Computed values

Crystal	Symmetry	System	Theory	Remark	Result
gallium antimonide	-	Sn-on-Ga substitution (Sn$_{Ga}$), defect charge +1, carrier-phonon scattering not included	HSE06 (partly with r2SCAN force constants) + T-matrix and Boltzmann transport	the same calculation in r2SCAN missed its lab check on dopants that give free carriers; the defect's scattering is probably a little low	κ$_{lat}$(300 K) at a defect concentration of 1×10¹⁷ cm⁻³ 40.8 W/(m K); κ$_{L}$ at room temperature with 1 × 10¹⁸ defects/cm³ 40.7 W/(m K); lattice thermal conductivity κ$_{l}$ (300 K, 1e19 defects/cm³) 39.6 W/(m K); κ$_{ph}$ (T = 300 K, N$_{def}$ = 1 × 10²⁰ cm⁻³) 32.5 W/(m K); k$_{L}$ (300 K, defect conc. 1e21 cm⁻³) 17.0 W/(m K)
indium gallium zinc oxide	R3m, No. 160	Al-on-Zn substitution (Al$_{Zn}$), ordered model, q = +1, n$_{def}$ = 1×10²⁰ cm⁻³, without phonon-carrier scattering	PBEsol (partly with r2SCAN force constants) + T-matrix and Boltzmann transport	the same calculation in r2SCAN missed its lab check on dopants that give free carriers; the defect's scattering is probably a little low; the real, disordered material conducts heat much less well	in-plane (⊥ c) lattice thermal conductivity at room temperature 23.1 W/(m K); κ$_{ph}$(300 K) along c 17.5 W/(m K)
tetragonal rutile tin dioxide	-	oxygen vacancies, q = +2, defect density 1×10²⁰ cm⁻³, without phonon-carrier scattering	r2SCAN + T-matrix and Boltzmann transport	this method missed its lab check on dopants that give free carriers; the defect's scattering is probably a little low; a lower structure may have been missed; this charge state may not be the stable one	in-plane (⊥ c) lattice thermal conductivity at room temperature 29.1 W/(m K); κ$_{ph}$(300 K) along c 43.6 W/(m K)
4H-silicon carbide	-	W at an interstitial site (W$_{i}$), direction-averaged, 4H stacking, 1 × 10²⁰ uncharged defects per cm³	HSE06 (partly with r2SCAN force constants) + T-matrix and Boltzmann transport	the same calculation in r2SCAN missed its lab check; from a small supercell, whose images affect the defect strongly	phonon thermal conductivity at room temperature with mean free paths limited to 20 nm by boundary scattering 19.9 W/(m K); phonon thermal conductivity at room temperature with mean free paths limited to 100 nm by boundary scattering 34.4 W/(m K); phonon thermal conductivity at room temperature with mean free paths limited to 1000 nm by boundary scattering 50.0 W/(m K)
magnesium oxide	-	Pb-on-Mg substitution (Pb$_{Mg}$), neutral defects at 1e20 cm⁻³	HSE06 (partly with r2SCAN force constants) + T-matrix and Boltzmann transport	the same calculation in r2SCAN missed its lab check	lattice thermal conductivity at room temperature with defect scattering from the mass difference only 41.8 W/(m K); κ$_{L}$ (300 K, defect IFC perturbation only) 40.2 W/(m K)
zinc oxide	-	Sc-on-Zn substitution (Sc$_{Zn}$), defects of charge +1 at 1×10²⁰ cm⁻³, no scattering by free electrons or holes, mean over crystal directions	r2SCAN + T-matrix and Boltzmann transport	this method missed its lab check on dopants that give free carriers; the defect's scattering is probably a little low	κ$_{L}$ (300 K, defect IFC perturbation only) 41.3 W/(m K)
zinc-blende AlAs	F-43m	W on Al's site, charge +1, 2 unpaired electrons, no free-carrier scattering, 1e20 defects/cm³	r2SCAN + T-matrix and Boltzmann transport	this method missed its lab check on dopants that give free carriers; leaves out scattering by the defect's spin or reorientation	lattice thermal conductivity at room temperature with defect scattering from the mass difference only 32.7 W/(m K)
cubic BAs	F-43m	Sn on B's site, charge +1, no free-carrier scattering	PBEsol (partly with r2SCAN force constants) + T-matrix and Boltzmann transport	the same calculation in r2SCAN missed its lab check on dopants that give free carriers; from a small supercell, whose images affect the defect strongly	κ$_{lat}$(300 K) at a defect concentration of 1×10¹⁷ cm⁻³ 1230 W/(m K); κ$_{L}$ at room temperature with 1 × 10¹⁸ defects/cm³ 1070 W/(m K); lattice thermal conductivity κ$_{l}$ (300 K, 1e19 defects/cm³) 525 W/(m K); κ$_{ph}$ (T = 300 K, N$_{def}$ = 1 × 10²⁰ cm⁻³) 142 W/(m K); k$_{L}$ (300 K, defect conc. 1e21 cm⁻³) 42.5 W/(m K)